PBE0-D3(BJ)/SMD//B3LYP-D4 predicts that the aqueous cleavage of the Si-O bond of Si(C(CH3)3)(CH3)2-OSiH3 (a cluster model of a silylated oxide or low-k film) by F⁻ (3 further explicit waters, etchant at 1 mol/L, associative path) (remark: this method missed its lab check; the change with temperature is unreliable) has a log10 of the reaction rate per bond in 1/s from the Eyring equation at 80 °C with 1 M etchant of -6.1.

RPBE//r2SCAN+rVV10 gives the reaction HCl(g) → Cl(surface) + 1/2 H2(g) on Cl adsorbed on clean Si(111)-2×2 (adatom and rest-atom structure), 1.3 atoms/nm² (1.53 nm² supercell) (remark: r2SCAN+rVV10 missed its lab check on metals) an average reaction energy from zero to this coverage of -1.37 eV.

transition-state theory on r2SCAN+rVV10 predicts that one P adatom on a single-layer h-BN sheet (remark: this method missed its lab check on barriers; functionals disagree on its spin; the prefactor is assumed, and may be tenfold off; only a scale, as the barrier is under 3 kT) has a hop frequency per pathway in the easiest direction at 25 °C of 5.3e+12 s⁻¹, a hop frequency per pathway in the easiest direction at 100 °C of 6.9e+12 s⁻¹, a hop frequency per pathway in the easiest direction at 250 °C of 1e+13 s⁻¹ and a hop frequency per pathway in the easiest direction at 400 °C of 1.3e+13 s⁻¹.

r2SCAN predicts that dissolved Ag in TiSi (space group Pnma) (rich limits set by the pure elements or spontaneous vacancies, ignoring other compounds) (remark: this method missed its lab check) has an equilibrium activation energy Q for diffusion via Ti vacancies in the Ti-rich limit, measured from its lowest-energy site of 8.91 eV and an equilibrium E$_a$ for Ti-vacancy-assisted diffusion from the ground-state site, Si-rich of 4.68 eV.

r2SCAN on HSE06 geometries gives an O vacancy defect paired with Nb on the Hf site in monoclinic hafnium oxide (space group P2$_1$/c) (Q = -3, S = 1, O site, CN 3, avg. d(O–Hf) = 2.08 Å, ~C1) (remark: the ground state is unsure) a sum of Hf atomic spin populations of 0.24 electrons, a sum of Nb atomic spin populations of 1.43 electrons and a sum of O atomic spin populations of 0.33 electrons.

optB86b-vdW gives a bilayer of GaSe-type GaInSe2 (Se-Ga-In-Se from the bottom) on SnSe2 in AbC BccB stacking (sites lettered from the bottom, anions in capitals, strained to a common lattice) (remark: not checked against measurements) a ΔV (top vacuum − bottom vacuum) of -111.4 mV, an interlayer shear mode of rigid layers of 13.9 cm⁻¹ and a rigid-layer LBM frequency of 25.9 cm⁻¹.

r2SCAN+rVV10 gives the reaction C2H5* + H* → C2H6(g) (recombinative desorption) at two bonded surface atoms (In-C2H5 and P-H) on otherwise clean InP(110) surface (1.47 nm² supercell) (remark: this method missed its lab check on barriers; a higher saddle may lie on the way) an activation barrier of 1.69 eV and a ΔE‡_rev (adsorbed products) of 2.09 eV.

r2SCAN on HSE06 geometries predicts that Tc on the Zn site in ZnO (zinc oxide) (charge +2, spin 1/2, about Cs symmetry, nucleus: Zn with 4 O at 1.91 to 2.19 Å, 3.02 Å from the atom with the most spin) (remark: the ground state is unsure; the isotropic part lacks core polarization) has a ⁶⁷Zn Fermi contact parameter a of 21.5 MHz and a Zn-67 anisotropic HFCC A$_{dip}$ (A∥ = A$_{iso}$ + 2A_dip) of 0.51 MHz.

r2SCAN gives Ge dangling bond back-bonded to two Ge and one O near the HfO$_2$/Ge(001) interface (0.4 Å into the Ge from interface 2, the lower (001) face of Ge against HfO2, total charge 0, reaction: Ge-H + H2O → Ge-OH + H2) (remark: one path at one site in one model; an end point may not be fully relaxed; may include a change elsewhere in the stack; more than one step, with one saddle converged; not checked against measurements) an energy of the transition state with respect to a lone neutral passivated site and a free H$_2$O molecule of 0.11 eV.

harmonic transition-state theory on r2SCAN+rVV10//rev-vdW-DF2 predicts that RuHF4* + H* -> RuF4* + H2* on Al/Ru-terminated RuAl (110) (remark: the same calculation in rev-vdW-DF2 missed its lab check on barriers; only an estimate, as no saddle converged; the slab's lower magnetic state isn't used) has a lg(k$_f$/s⁻¹) at 200 °C, site-normalised, unit coverages of 0.3, a lg(k$_f$/s⁻¹) at 300 °C, site-normalised, unit coverages of 2.6 and a lg(k$_f$/s⁻¹) at 400 °C, site-normalised, unit coverages of 4.3.

ωB97M-V/SMD//B3LYP-D4 with no outer waters gives the [TiO(C$_9$H$_6$NO)(OH)$_3$]²⁻ anion in water (distorted octahedral, singlet, ligand bound by 1 phenolic O and 1 ring N; ligand, in any protonation state: 8-hydroxyquinolinate) a Wiberg bond order between Ti and the ligand's phenolic O of 0.23, a Wiberg bond order of the Ti–N(ring) bond of 0.27, a WBI for the terminal Ti–oxo bond of 1.66, a smallest Wiberg bond order among the Ti–OH bonds of 0.62 and a Ti–OH Wiberg bond order (highest value) of 0.64.

r2SCAN+rVV10 gives the reaction O-GeI3* + H → O-GeI2* + HI (ligand's removal by a hydrogen atom; following O-H* + GeI4 → O-GeI3* + HI; the grafted Ge is bonded to one O of the surface) on α-cristobalite SiO$_2$(101) surface with 4.9 single silanol groups/nm² (cell area 1.63 nm²) an E$_{HOMO}$ − E$_{vac}$ of the slab before the reaction step of -7.14 eV, a vacuum-aligned lowest empty level of the slab before the surface reaction of -4.02 eV, a slab HOMO energy vs. vacuum after reaction (any gas-phase product removed) of -6.40 eV and an E$_{LUMO}$ − E$_{vac}$ of the slab after reaction, with any gaseous byproduct removed of -5.23 eV.

r2SCAN gives H in an interstitial position paired with C on the O site in sapphire (alumina) (spin magnetic moments of 1 and 0 μB in charge states +2 and +1, respectively, metastable in charge state +2) (remark: one charge is never the lowest (negative U); such values missed their lab check) a lattice relaxation energy in charge state +2, starting from the relaxed structure of charge state +1 of 1.53 eV, a S$_{HR}$ in charge state +2, from the geometry of charge state +1 of 22, an effective phonon energy ħΩ in charge state +2, along the +2/+1 configuration coordinate of 62 meV, a lattice relaxation energy in charge state +1, starting from the relaxed structure of charge state +2 of 1.99 eV, a S$_{HR}$ in charge state +1, from the geometry of charge state +2 of 28 and an effective phonon energy ħΩ in charge state +1, along the +2/+1 configuration coordinate of 66 meV.

RPBE//rev-vdW-DF2 gives CH$_2$CH$_2$I* on F-precovered Ir(111), 11.6 F nm⁻² (supercell area of 1.03 nm²) (remark: the same calculation in rev-vdW-DF2 missed its lab check on clean surfaces) a formation energy referenced to gas-phase CH$_4$, HI and H$_2$ of 1.29 eV and a shift in adsorption energy vs. the clean surface (positive if weaker) of -0.50 eV.

PBEsol on HSE06 geometries gives Ca on the Ga site paired with Be on the Ga site in beta-gallium oxide (space group C2/m) (charge -1, spin 1/2, on the Ga site with 4 O at a mean 1.84 Å and the Ga site with 6 O at a mean 2.00 Å, about C1 symmetry, nucleus: O with 1 Be at 1.73 Å, 1 Ga at 2.06 Å and 1 Ca at 2.33 Å, with the most spin) a ¹⁷O hyperfine coupling (A$_{xx}$ + A$_{yy}$ + A$_{zz}$)/3 of -26.2 MHz, an anisotropic ¹⁷O hyperfine coupling constant b (A∥ = a + 2b) of -95.9 MHz, a ¹⁷O quadrupolar coupling constant C$_Q$ of -10.1 MHz and an integrated spin magnetization in the atom's Voronoi volume of 0.655 electrons.

r2SCAN predicts that amorphous Si$_2$N$_2$O with one added Sr atom (q = 0, cell-to-cell mean) (remark: not checked against measurements; a learned potential made the glass; the guest binds to a flaw of the glass in some cells; a lower path may be missing; the glass settles at the lowest site, which raises the barrier) has a barrier for 10 Å migration out of its deepest site of 4.33 eV.

r2SCAN gives P at a Σ = 11 (113)[1-10] symmetric tilt GB in body-centred cubic Mo (lowest-energy site, one solute atom per 0.99 nm²) a distance from the P solute to the nearest Mo atom of 2.43 Å, a net Bader charge of the P solute of -1.17 e and a V$_{Vor}$(P solute) of 13.8 Å^3.

HSE06 (relaxed in HSE06) + transition-state theory with r2SCAN prefactors gives an interstitial H2 molecule in amorphous Ga-Zn oxide (Ga:Zn = 2:1) (mean over sites beside voids) (remark: a learned potential made the glass; not checked against measurements) a decimal logarithm of the lowest-barrier H$_2$ hopping rate per second at 100 °C, charge 0 of 1.6, a decimal logarithm of the lowest-barrier H$_2$ hopping rate per second at 250 °C, charge 0 of 4.6 and a decimal logarithm of the lowest-barrier H$_2$ hopping rate per second at 400 °C, charge 0 of 6.2.

PBEsol predicts that Ru (ruthenium) (space group P6$_3$/mmc) (under uniaxial tension along [2-1-13], all other stress components relaxed) (remark: past the first instability in r2SCAN) has a tensile Cauchy stress σ at a strain of 7.5% of 29.6 GPa, a tensile Cauchy stress σ at a strain of 10% of 33.2 GPa, a tensile Cauchy stress σ at a strain of 11.3% of 33.5 GPa, a tensile Cauchy stress σ at a strain of 12.5% of 33.3 GPa, a tensile Cauchy stress σ at a strain of 13.1% of 32.5 GPa and a tensile Cauchy stress σ at a strain of 13.8% of 31.2 GPa.

LAK on r2SCAN geometries predicts that an In atom (bonded to 7 O at 2.10 to 2.53 Å) in amorphous In-Zn mixed oxide with a molar In-to-Zn ratio of 5:1 (pristine structure from quench run 6) (remark: such values missed their lab check, which had only other elements; a learned potential made the glass) has a C_Q(¹¹⁵In) of -272 MHz.

HSE06 gives Ti on the Hf site paired with N on the O site in HfZrO$_4$ (HZO) (space group Pc) (polar orthorhombic phase, Hf and Zr in alternate (001) planes, charge 0, spin 1/2, on the O site with 2 Hf and 1 Zr at a mean 2.11 Å, about C1 symmetry, nucleus: Hf with 6 O at 2.03 to 2.27 Å and 1 N at 2.26 Å, 2.26 Å from the atom with the most spin) (remark: hardly checked against measurements for such a metal; this charge is never the stable one; the isotropic part lacks core polarization) a smallest-magnitude principal value of the ¹⁷⁷Hf hyperfine tensor of -14.4 MHz, a hafnium-177 hyperfine interaction tensor eigenvalue with the middle absolute value of -15.0 MHz and a principal component of A(¹⁷⁷Hf) with the largest absolute value of -16.2 MHz.

rev-vdW-DF2//r2SCAN+rVV10 predicts that the reaction OH* + AcOH → OAc* + H2O (surface group's replacement) on hydroxylated bixbyite In2O3(111), with 3.4 bridging OH per nm² (1.78 nm² cell) (remark: not checked against measurements; a more strongly bound state lies off this path) has an adsorption energy before reaction (negative if bound) of -0.67 eV.

HSE06 on r2SCAN geometries gives a Ga atom (bonded to 5 O; 3.24 Å from the defect) at an O vacancy (charge 0; the missing O was bonded to 1 Ga and 3 Zn; nearest metals Zn at 1.6 Å, Zn at 1.6 Å, Zn at 1.9 Å, Ga at 2.2 Å and Ga at 3.2 Å) in amorphous Ga-Zn mixed oxide with a molar Ga-to-Zn ratio of 1:1 (remark: such values missed their lab check; a learned potential made the glass) a ⁷¹Ga NMR quadrupolar coupling parameter C_Q of -24.5 MHz.

PBEsol + non-self-consistent spin-orbit coupling on rescaled r2SCAN geometries predicts that a free-standing 1.91 nm thick (001) film of RhSi (rhodium silicide) (space group Pnma) ([100] transport at 300 K, 24 atomic layers, two Si-terminated surfaces with an as-cut outer Si–Rh interlayer distance of 0.93 Å) (remark: not checked against measurements) has a ballistic conductance per width G/W at -0.2 eV relative to the Fermi level of 3.76 G₀/nm, a ballistic conductance per width G/W at -0.1 eV relative to the Fermi level of 2.33 G₀/nm, a ballistic conductance per width G/W at +0.1 eV relative to the Fermi level of 3.61 G₀/nm and a ballistic conductance per width G/W at +0.2 eV relative to the Fermi level of 4.57 G₀/nm.

rev-vdW-DF2 predicts that the band of the symmetric Ru-C stretch of CH bonded to two C and Ru (one mode per cell) at the reacting site after the step RuCp2 → Ru(C5H5)* + C5H5* on bare rhodium (111) substrate (1.0 nm² surface cell) (remark: not checked against measurements; the product may have lower forms) has an infrared intensity per cell for polarization perpendicular to the surface of 0.9 km/mol.

PBEsol on rescaled r2SCAN geometries gives F trapped at a vacancy of Ru in TiRu (space group Pm-3m) (remark: not checked against measurements) a log₁₀(N$_{vac}$/N$_{host}$) for a trapped F fraction of 0.5 at T = 100 °C of -48.5, a log₁₀(N$_{vac}$/N$_{host}$) for a trapped F fraction of 0.5 at T = 400 °C of -27.0 and a log₁₀(N$_{vac}$/N$_{host}$) for a trapped F fraction of 0.5 at T = 800 °C of -17.0.

PBE0-D3(BJ)//ωB97X-D3(BJ) predicts that gaseous IrCp(vtms)(CO) (name: carbonyl(cyclopentadienyl)(vinyltrimethylsilane)iridium) (remark: not checked against measurements; the ion is at best metastable) has a VDE (anion) of 1.52 eV.

LAK ΔSCF on r2SCAN geometries gives the nearest metal to an H on metal at interstitial H (charge -1) in amorphous In-Zn oxide (In:Zn = 1:1) (remark: not checked against measurements; a learned potential made the glass; some sites aren't minima in HSE06; some sites include a lasting rearrangement of the glass; most sites probably have a lower form) an In 3d ΔBE spread (1σ over the 11 selected sites that are In) of 0.28 eV.

RPBE on r2SCAN geometries gives vacancy-mediated migration of Si in AlIr (space group Pm-3m) (Al-site substitutional–vacancy pair, vacancy also on the Al site) (remark: the same calculation in r2SCAN missed its lab check; an upper bound) an E$_a$ for diffusion at constant c$_v$ of 1.98 eV.

ωB97X-D3(BJ) predicts that the gas-phase proton-transfer reaction GeCl4 + (CH3)2NNH2 → GeCl3NHN(CH3)2 + HCl has a length of the newly formed Ge–N bond in the first product of 1.80 Å, a BO_Mayer(Ge–N) of the new bond in product 1 of 1.12, a net atomic charge of Ge in the first product by Hirshfeld partitioning of 0.45 e, a length of the new hydrogen–chlorine bond in the second reaction product of 1.28 Å and a BO_Mayer(H–Cl) of the new bond in product 2 of 0.99.

LAK on r2SCAN geometries predicts that an O atom (bonded to 1 In and 3 Ga at 1.84 to 2.25 Å) in amorphous In-Ga mixed oxide with a molar In-to-Ga ratio of 1:5 (pristine structure from quench run 4) (remark: such values missed their lab check; a learned potential made the glass) has a C_Q (e²qQ/h) of ¹⁷O of 2.05 MHz.

LAK on r2SCAN geometries gives an In atom (bonded to 4 O; 3.55 Å from the defect) at an O vacancy (charge +2; the missing O was bonded to 1 In, 1 Ga and 2 Zn; nearest metals Zn at 1.9 Å, Ga at 2.2 Å, In at 2.6 Å, Zn at 2.7 Å and Zn at 3.0 Å) in low-density a-InGaZnO$_4$ model with ρ = 4.75 g·cm⁻³ (remark: such values missed their lab check, which had only other elements; a learned potential made the glass; includes a lasting rearrangement of the glass) a C_Q(¹¹⁵In) of -357 MHz.